Computed values

When PtPdZn2 in Cmcm is calculated with GGA-PBEsol, the cell parameter a is 6.765 Å, the b is 8.097 Å, the lattice parameter c is 4.038 Å, the density ρ is 12.98 g cm⁻³, the ⟨dNN⟩ is 2.629 Å and the minimum distance between any two atoms is 2.629 Å.
When the (0001) hexagonal trisodium bismuthide surface in P63/mmc, hexagonal (19.3 Å film) is calculated with HSE, the EA is 2.7 eV.
When the (100) tetragonal MgGaN surface in P4/nmm, tetragonal (6.3 Å film) is calculated with PBEsol+D3(BJ), the density of states within about 0.2 eV of the Fermi energy is 0.175 states/eV per atom.
When the (001) monoclinic Ge2Si3 surface in C2/m, monoclinic (16.1 Å film, hydrogen-capped) is calculated with LDA, the EA is 4.0 eV.